Calculated properties

With r2SCAN, we obtain for SrHfPdAs2 (I-4m2) (remark: without LO-TO splitting) a top zone-centre optical mode of 212 cm-1.